Computed values

According to transition-state theory on optB88-vdW//r2SCAN+rVV10, HfCl4 adsorbed on a full inhibitor layer of CF3COOH (bound by CF3COOH + OH* → C2O2F3* + H2O; 3.4 per nm²), less one molecule per cell, on amorphous SiO2 surface with an OH density of 4.1 nm⁻² (1.45 nm² of surface per supercell) (remark: not checked against measurements; one patch of a glass that a learned potential made; the slab has a lower form; with estimated vibrations) has an Arrhenius parameter E_a of molecular desorption at 250 °C of 0.90 eV, a log10 of the molecular desorption rate constant in s⁻¹ at 150 °C of 7.1, a log10 of the molecular desorption rate constant in s⁻¹ at 250 °C of 9.1 and a log10 of the molecular desorption rate constant in s⁻¹ at 350 °C of 10.5.

According to LC-ωPBE-D3(BJ)/SMD//B3LYP-D4, Si–H bond oxidation in SiF3-H by aqueous peracetic acid (PAA) (3 additional explicit water molecules, 1 M etchant, stepwise oxidation) (remark: this method missed its lab check) has a ΔG(separated reactants → reactant complex) at 25 °C of 32.0 kJ/mol, a Gibbs free energy difference ΔG at 25 °C of transition state 1 (Si-O formation accompanied by H transfer) with respect to the sum of the isolated reactants of 30.3 kJ/mol, a free energy of the adduct intermediate relative to the isolated reactants at 25 °C of 18.9 kJ/mol, a relative Gibbs energy of TS2 at 25 °C (forming H-O, breaking Si-H and O-O, transferring H, separated reactants = 0) of 91.8 kJ/mol and a Gibbs free energy of the product complex relative to the separated reactants at 25 °C of -440.8 kJ/mol.

At the transition-state theory on r2SCAN+rVV10 level, HfCl4 adsorbed on Si(100)-(2×1) surface with one OH and one H per dimer and all OH groups aligned on one side of the row (cell footprint 1.18 nm², gas pressure set to 10 Pa) (remark: not checked against measurements) shows a log10 of the equilibrium fractional coverage of the molecular (non-dissociated) precursor state at 250 °C, ignoring its reactions of -2.5.

At the scalar-relativistic r2SCAN level, a neutral Ba atom interacting with a neutral Lu atom in vacuum (different orbitals for different spins, lowest state found) shows a S² expectation value at an internuclear distance of 2.6 Å of 3.86 and a S² expectation value at an internuclear distance of 2.8 Å of 3.91.

According to PBEsol on r2SCAN geometries, shear displacement of 1/2[1-10] across the (110) slip plane in BN in F-43m, no. 216 (remark: not checked against measurements; the true top may lie between two points) has an unstable stacking energy, atoms relaxed laterally as well as along the fault normal of 6236 mJ/m².

At the LAK on r2SCAN geometries level, an In atom (neighbours O at 2.09, 2.13, 2.15 and 2.15 Å; H at 1.83 Å; nearest metal Ga at 3.25 Å; 1.83 Å from the defect) at an O vacancy holding one H (charge +1; as H on metal; the missing O was bonded to 2 In and 1 Ga; nearest metals Ga at 1.9 Å, In at 2.0 Å, In at 2.1 Å, Ga at 3.4 Å and In at 3.6 Å) in amorphous indium-gallium oxide (2:1 In:Ga) (remark: such values missed their lab check, which had only other elements; a learned potential made the glass) shows a QCC C_Q for In-115 of 287 MHz and an asymmetry parameter η of the electric field gradient tensor of 0.12.

According to harmonic transition-state theory on optB88-vdW//rev-vdW-DF2, the dissociation step *CCHCHCC → *CCHCHC + *C on the (211) facet of Rh (remark: the same calculation in rev-vdW-DF2 missed its lab check on barriers) has a log10 of the rate constant of the forward reaction in s⁻¹ at 200 °C of -1.2, a log10 of the rate constant of the forward reaction in s⁻¹ at 300 °C of 1.4, a log10 of the rate constant of the forward reaction in s⁻¹ at 400 °C of 3.2 and a base-10 logarithm of the per-site reverse rate constant in s⁻¹ at 300 °C and unit coverages of -0.5.

According to CCSD(T)//ωB97X-D3(BJ), the gas-phase dissociative electron attachment e⁻ + SiH2MeCl → SiH2Cl + CH3⁻ (remark: not checked against measurements) has a reaction threshold energy from thermochemistry at 0 K of 3.82 eV.

According to LC-ωPBE-D3(BJ)/SMD//B3LYP-D4, Si–C bond hydrolysis of the low-k SiCOH model cluster SiF3-CH3 in liquid water (associative reaction in pure water with 2 more waters included explicitly) (remark: this method missed its lab check) has a Gibbs free energy barrier at 25 °C (largest rise from the reactants or any preceding minimum) of 155.0 kJ/mol and a log10(k_Eyring/s⁻¹) per bond at 25 °C in pure water of -14.4.

At the r2SCAN+rVV10 level, the band of the Ge-H stretch of GeH bonded to three Ge (2 modes per cell) at the reacting site after the step PH3(g) → PH2* + H* (at two bonded surface atoms (bare Ge and bare Ge)) on otherwise H-terminated Ge(110) (computational cell 1.4 nm² in area) (remark: the product may have lower forms) shows a bond length averaged over the stretching bonds of 1.544 Å and a longitudinal interatomic force constant (Cartesian IFC) of the bond of 14.7 eV/Å².

At the PBEsol + Landauer transport level, Ru substituting for Al at the asymmetric 52.2° grain boundary (3 -4 0)/(2 -11 10) (Σ75) in CsCl-type RuAl (lowest arrangement found, 5.99 antisite atoms per nm²) (remark: the same calculation in r2SCAN missed its lab check on pure metals' clean boundaries; includes any change in the boundary's own structure; without spin, though a magnetic state lies lower) shows an excess specific resistance relative to the clean boundary of 0.349 fΩ m².

At the PBE0-D3(BJ) on r2SCAN+rVV10 geometries level, one N2 molecule in a-SiOCN (11 at.% H, Si40O40N18C10H14 supercell) (lowest-energy solute site in one amorphous cell, centred 2.97 Å from the nearest atom of the solute-free host, minimum solute–host separation r(N–H) = 2.47 Å) (remark: not checked against measurements; the glass is a bond-switching model; for the intact gas, which may also react with the glass) shows a solution energy (relative to the free gas, negative if bound) of -0.32 eV.

At the DFT-HSE06 level, Re on W's site beside O on Se's site in free-standing monolayer 2H-WSe2 (remark: such values missed their lab check) shows a trap level E_t − E_v (1+/0) of 1.06 eV, a trap depth E_c − E_t (1+/0) of 1.02 eV and a CTL (+1/0) w.r.t. vacuum of -4.42 eV.

At the DFT-HSE06 level, N on O's site next to interstitial H in HfO2 in Pca21 (in its lowest form at each charge) (remark: not checked against measurements) shows an algebraically smallest eigenvalue of P_ij, the elastic dipole tensor, in the +2 charge state with E_F at the valence-band edge (positive if the crystal expands) of 5.1 eV, a middle of the three eigenvalues of the elastic dipole P, charge state q = +2, Fermi level pinned at the VBM, P > 0 for expansion of 8.7 eV and a largest principal elastic dipole component, q = +2, Fermi level referenced to and set at the VBM (positive sign for lattice dilation) of 14.9 eV.

At the rev-vdW-DF2 level, CH3CH2CH3_ad → CH3CH2CH2_ad + H_ad on PtSi (011) (Si-terminated, axes b < a < c) shows a C–H distance in the transition state, breaking bond of 1.45 Å, an imaginary frequency of the transition state (magnitude, rigid slab) of 1226 cm^-1, a q_ads(TS), net Bader charge of -0.24 e and a ZPE correction to E_a,fwd of -0.14 eV.

According to ωB97X-D3(BJ), the product complex of the gas-phase ligand exchange IrF6 + BCl3 → IrClF5 + BCl2F (quartet) has a length of the Ir–F bond that is cleaved in the reaction of 3.48 Å, a Mayer bond order for the iridium–fluorine bond that undergoes cleavage in the reaction of 0.00, a length of the B–Cl bond that is cleaved in the reaction of 3.29 Å, a Mayer bond order for the boron–chlorine bond that undergoes cleavage in the reaction of 0.00, an Ir–Cl distance (bond formed in the reaction) of 2.31 Å and a Mayer bond order of the new Ir–Cl bond made by the reaction of 0.74.